With PET-OMAD-S (machine-learned potential), we obtain for SnTl2Se3 (space group P-1, no. 2) a lowest optical phonon frequency at Γ (imaginary shown as negative) of 18.18 cm-1.
With DFT-PBEsol, we obtain for Ni3CuS4 (space group P-43m, no. 215) a lowest optical phonon frequency at Γ (imaginary shown as negative) of 109.0 cm-1.
With EAM (force field), we obtain for Cu4Pt5Mo (space group P4/mmm, no. 123) a lowest optical phonon frequency at Γ (imaginary shown as negative) of 36.20 cm-1.
With PET-OMat-S (machine-learned potential), we obtain for MnPtY (space group Pmma, no. 51) (remark: not the ground state; doubtful: it relaxed to a cell whose proportions differ from the given one's by over 8%) a lowest optical phonon frequency at Γ (imaginary shown as negative) of 37.72 cm-1.